Simulation summary

NaLi2MoF6 in R-3, O substitutional on F (O_F), 1 out of 24; PBEsol; computed highest occupied to lowest unoccupied eigenvalue gap 0.270 eV
LuCr4Al8 in I4/mmm, neutral Cr-on-Al antisite (Cr_Al) (14-fold site), 26-atom simulation cell; PBEsol (remark: doubtful); largest local magnetic moment (spin contribution) 0.682 Bohr magnetons